Calculated properties

Task: estimate the LDA result for GeSn2Se2Te in Fmm2.
Answer: formation enthalpy -0.3 eV/atom

Task: estimate the r2SCAN+rVV10 result for monoclinic Ni2CuAuS8 in C2/m, No. 12.
Answer: formation enthalpy -0.3 eV/atom

Q: What does r²SCAN give for SrMnNiGe2 in C2?
A: The formation enthalpy is -0.5 eV/atom.

Q: What does SCAN+rVV10 give for orthorhombic Sn2STe in Amm2, No. 38?
A: The formation enthalpy is -0.3 eV/atom.

Task: estimate the rVV10 result for triclinic C32H26P2O4 in P-1, No. 2.
Answer: formation enthalpy -0.2 eV/atom

Task: estimate the HSE06 result for tetragonal HfTiCu in P4/nmm, No. 129 (remark: doubtful: it includes the strain energy of another functional's geometry).
Answer: formation enthalpy -0.1 eV/atom

Q: What does SCAN give for monoclinic Zr2Ta2NbNi in C2/m, No. 12 (remark: doubtful: it includes the strain energy of another functional's geometry)?
A: The formation enthalpy is -0.1 eV/atom.

Task: estimate the PET-OMAD-S (machine-learned potential) result for cubic TiCu3 in Fm-3m, No. 225.
Answer: formation enthalpy -0.1 eV/atom

Q: What does SevenNet-0 (machine-learned potential) give for orthorhombic Ru3Co in Imm2, No. 44 (remark: doubtful: it relaxed to a cell whose proportions differ from the given one's by over 8%)?
A: The formation enthalpy is 0.1 eV/atom.

Task: estimate the PET-OMat-S (machine-learned potential) result for tetragonal W3Ir2Ni in P4/mmm, No. 123.
Answer: formation enthalpy -0.1 eV/atom

Task: estimate the r²SCAN result for C6H12Bi2O8 in P-1 (remark: doubtful: it includes the strain energy of another functional's geometry).
Answer: formation enthalpy -0.5 eV/atom

Task: estimate the LDA result for NpAu2Sn2 in I4/mmm (remark: not the ground state).
Answer: formation enthalpy 0.1 eV/atom

Q: What does HSE06 give for tetragonal TaRu5CoAl5 in I-4m2, No. 119 (remark: doubtful: it includes the strain energy of another functional's geometry)?
A: The formation enthalpy is -0.8 eV/atom.

Task: estimate the LDA result for Mg3Y4Co2 in P2/m (remark: doubtful: it includes the strain energy of another functional's geometry).
Answer: formation enthalpy -0.2 eV/atom

Q: What does PET-OMAD-S (machine-learned potential) give for rhombohedral Ga2Al5P7 in R3m, No. 160?
A: The formation enthalpy is -0.5 eV/atom.

Task: estimate the r2SCAN+D3(BJ) result for trigonal HfSn4Se10 in P-3m1, No. 164.
Answer: formation enthalpy -0.7 eV/atom

Q: What does LDA give for tetragonal MnNbZn6 in P4/mmm, No. 123 (remark: doubtful: it includes the strain energy of another functional's geometry)?
A: The formation enthalpy is 0.0 eV/atom.

Task: estimate the LDA result for orthorhombic InAl5P6 in C222, No. 21 (remark: doubtful: it includes the strain energy of another functional's geometry).
Answer: formation enthalpy -0.6 eV/atom

Q: What does WC give for monoclinic K2PdHg2Cl8 in C2/m, No. 12 (remark: doubtful: it relaxed to a cell whose proportions differ from the given one's by over 8%)?
A: The formation enthalpy is -1.4 eV/atom.

Task: estimate the r²SCAN result for cubic Cr3Sn in Pm-3n, No. 223.
Answer: formation enthalpy 0.5 eV/atom

Q: What does RPA@r2SCAN give for trigonal V3CoNi2Si3 in P3m1, No. 156?
A: The formation enthalpy is 0.0 eV/atom.

Q: What does HSE06 give for HfPd2In in P4/mmm?
A: The formation enthalpy is -0.8 eV/atom.

Q: What does LDA give for cubic Cs2RbIrO6 in Fm-3m, No. 225 (remark: doubtful: it includes the strain energy of another functional's geometry)?
A: The formation enthalpy is -1.3 eV/atom.

Q: What does HSE06 give for orthorhombic In3GaP3As in Amm2, No. 38 (remark: doubtful: it includes the strain energy of another functional's geometry)?
A: The formation enthalpy is -0.3 eV/atom.